Simulation summary

When Ca3PdGa3 (C2/m) is calculated with r2SCAN meta-GGA, the real permittivity ε′ at 633 nm is -7.6 and the imaginary part of the dielectric function at 633 nm is 14.